Compound; Case; Method; Remark; d(Ga–Ga), shortest across the vacancy in the +1 charge state [Å]
near-interface V_N, SiO₂ on the polar faces of GaN; 5.9 Å into the GaN from interface 2, the N face, (000-1), of GaN against SiO2, at a site bonded to 4 Ga; HSE06 hybrid DFT; one site in one model; 3.12